With r2SCAN+rVV10, we obtain for monoclinic GeP a vib. free energy (50 K) of 44 meV atom⁻¹, a vib. free energy (100 K) of 42 meV atom⁻¹, a vib. free energy (200 K) of 28 meV atom⁻¹, a vib. free energy (298 K) of 5 meV atom⁻¹, a vib. free energy (600 K) of -107 meV atom⁻¹ and a vib. free energy (1000 K) of -313 meV atom⁻¹. Calculations on GdO2H2Cl in P21/m with r2SCAN yield a vib. free energy (50 K) of 136 meV atom⁻¹, a vib. free energy (100 K) of 134 meV atom⁻¹, a vib. free energy (200 K) of 124 meV atom⁻¹, a vib. free energy (298 K) of 108 meV atom⁻¹, a vib. free energy (600 K) of 26 meV atom⁻¹ and a vib. free energy (1000 K) of -132 meV atom⁻¹.